Simulation summary

sinoite (disilicon dinitride oxide), Si-site Pt | DD-RSH-CAM (remark: spin-orbit coupling matters here, and is left out; less sure for a partly filled d or f shell; the host's gap may be too wide) | (2-/3-) level relative to the valence band maximum 5.81 eV | (2-/3-) level's depth below the conduction band minimum 2.30 eV | (3-/4-) level relative to the valence band maximum 6.60 eV | (3-/4-) level's depth below the conduction band minimum 1.50 eV
loss of H⁺ from [FeF2(H2O)4]⁺ to give [FeF2(OH)(H2O)3] in water | ωB97M-V/SMD//B3LYP-D4 with no outer waters and a literature proton hydration energy (remark: this method missed its lab check; the method's mean absolute error on like measurements is 4.1 log units) | dissociation constant (pKa, 25 °C) 1.7 | standard-state reaction Gibbs free energy (25 °C) 9.5 kJ mol⁻¹
amorphous indium gallium oxide with an atomic In:Ga ratio of 2:1, Ga atom (bonded to 4 O; 2.63 Å from the defect) at interstitial H (charge -1; as H on metal; nearest metals Ga at 1.5 Å, Ga at 2.6 Å, Ga at 2.9 Å, In at 2.9 Å and In at 3.3 Å) | r2SCAN (remark: such values missed their lab check; a learned potential made the glass; usually not the lowest form at this charge; includes a lasting rearrangement of the glass) | ⁷¹Ga C_Q 13.3 MHz | quadrupolar asymmetry parameter ηQ 0.52
the reaction 12 TiAl(s) + Al(CH3)2Cl(g) → 13/2 TiAl2(s) + 1/2 TiCl2(s) + 3 TiH2(s) + 2 TiC(s) | optB88-vdW//rev-vdW-DF2 (remark: this method missed its lab check, putting depositions too far uphill) | ΔE_rxn (electronic) -6.91 eV | Gibbs free energy of reaction at 200 °C and 1 bar partial pressure of each gas -5.54 eV | Gibbs free energy of reaction at 300 °C and 1 bar partial pressure of each gas -5.19 eV | Gibbs free energy of reaction at 400 °C and 1 bar partial pressure of each gas -4.84 eV
Si-terminated bare CoSi2(111) surface (outermost trilayer Si-Co-Si), Al atom (in C4H10AlO; bonded to O and C, and to Co of the surface) of reacted AlMe2(OiPr) (split into C4H10AlO (on Co and Si) and CH3 (on Si)), surface coverage 0.91 nm⁻² | PBEsol ΔSCF on r2SCAN+rVV10 geometries (remark: not checked against measurements; other products may be lower) | core-level Al 2p3/2 binding-energy shift (relative to Al bonded to O and 2 C in gaseous AlMe2(OiPr), after adding the adsorbate-free surface's work function) -0.90 eV
electron-induced heterolysis TaCl2(OH) → TaCl2⁺ + OH⁻ in the gas phase | B2GP-PLYP-D3(BJ)//ωB97X-D3(BJ) (remark: not checked against measurements; a ground state's spin is unsure) | thermochemical onset at 0 K 11.44 eV
aqueous complexation of [In(H2O)6]³⁺ with the dianion C4H4O5²⁻ yielding [In(C4H4O5)(H2O)3]⁺ plus 3 H2O, ligand, in any protonation state: L-malate | r2SCAN-D4/SMD//B3LYP-D4 with 12 explicit outer waters (remark: the same calculation in ωB97M-V/SMD missed its lab check; the method's mean absolute error on like measurements is 1.9 log units) | log stability constant (log₁₀ K) at 25 °C 9.5
otherwise hydrogen-covered (0001) face of 4H-SiC with bilayer steps, reaction PH2* → PH* + H* (decomposition of an adsorbed fragment; the group's H moves to a surface C atom that is two bonds from its site) at two neighbouring atoms of a step's edge (C-PH2 and bare C), 2.62 nm² surface cell | r2SCAN+rVV10 | ZPE(TS) − ZPE(initial state of the path) -0.10 eV | ΔZPE of reaction 0.04 eV
CH3N(CH)CH2CN(CH)CH3 on Co(0001) | rev-vdW-DF2 (remark: this method missed its lab check) | formation energy relative to CH4(g), NH3(g) and H2(g) 6.68 eV
diamond cubic silicon (Fd-3m), substitutional Al dopant complexed with a substitutional Au dopant, charge +1, spin 1/2, about Cs symmetry, nucleus: Si with 4 Si at 2.35 to 2.36 Å, 3.77 Å from the atom with the most spin | HSE06 | Voronoi spin population of the atom 0.021 electrons | local s-channel spin population (PAW-sphere projection) 0.001 electrons | site-projected net spin of p character (PAW sphere) 0.009 electrons | d-orbital spin population in the atom's PAW sphere 0.001 electrons
CsCl-type RuAl(110) / about 10 Å of melt-quenched TaN / CsCl-type RuAl(110) junction, 3-sample average of small cells, stacking order bottom to top, parallel close-packed rows | r2SCAN + Landauer transport (remark: this method missed its lab check on sharp joins of pure metals; a learned potential made the glass; it has moments that may be an artifact) | RA 6.12 fΩ m²
clean ruthenium (0001) surface, reaction Ta(NMe2)5 → Ta(NMe2)4* + NMe2* (Ta(NMe2)5 = pentakis(dimethylamido)tantalum) at a full inhibitor layer of bis(dimethylamino)dimethylsilane (bound by SiMe2(NMe2)2 → SiC6H17N2* + ½ H2; 1.9 per nm²), less one molecule per cell,, A = 1.57 nm², P = 10 Pa | transition-state theory on optB88-vdW//r2SCAN+rVV10 (remark: not checked against measurements; an unconfirmed saddle; the inhibitors move aside, over an unknown barrier; with estimated vibrations) | log10 of the rate constant from the adsorbed state in s⁻¹ at 250 °C -3.5
monoclinic tungsten(VI) oxide (WO3) (P21/c), Mg interstitial | r2SCAN | Bader charge on Mg for defect charge state q = +2 1.78 e
rutile TiO2 supercell (8 formula units) with 1 Ge substituting for Ti, pseudomorphic (110) layer on IrO2, Cm symmetry | LDA (remark: not checked against measurements; for one orientation of the dopants) | theoretical band-gap energy 1.90 eV
gaseous RhF2(NH2), name: amidodifluororhodium | ωB97M-V//ωB97X-D3(BJ) | contribution of rhodium 4d atomic orbitals to the molecular orbital holding the excess electron in the relaxed anion 64 % | contribution of nitrogen 2p atomic orbitals to the molecular orbital holding the excess electron in the relaxed anion 27 % | √⟨r²⟩ of the excess-electron orbital at the anion's equilibrium structure 1.4 Å
disordered RuO2 layer on Ru(0001), with 3.8 OH per nm² (a model of ruthenium's native oxide) versus amorphous SiO2 with 4.1 OH per nm², initial uptake of HfCl4 after the inhibitor bis(dimethylamino)dimethylsilane (100 Pa; a layer with a one-molecule gap in each cell wherever it stays), precursor gas at 10 Pa | transition-state theory on rev-vdW-DF2//r2SCAN+rVV10 (no better than guessing on published processes) (remark: this method missed its lab check on sticking probabilities; first steps on ideal surfaces, not a film's selectivity; one patch of a glass that a learned potential made; the slab has a lower form; this approach missed its lab check on selectivity; uptake on SiO2 may be too high; uptake on oxidised Ru is rough) | log₁₀ of the uptake selectivity ratio, oxidized Ru over SiO2, at 150 °C 2.3 | log₁₀ of the uptake selectivity ratio, oxidized Ru over SiO2, at 250 °C 2.8